Simulation summary

According to PET-MAD-S 1.6 (machine-learned potential), rhombohedral Ba3Mg3SbAs2H3 (R3) has a ΔE_f of -1.0 eV per atom.
According to DFT (LDA), cubic VFeCoSn (F-43m) has a ΔE_f of 0.0 eV per atom.
According to DFT-r2SCAN, tetragonal Sr2Au2NiO2Se2 (I4/mmm) (remark: doubtful) has a ΔE_f of -1.4 eV per atom.
At the DFT-r2SCAN level, trigonal Mg3Zn3S5Se (P3m1) shows a ΔE_f of -1.3 eV per atom.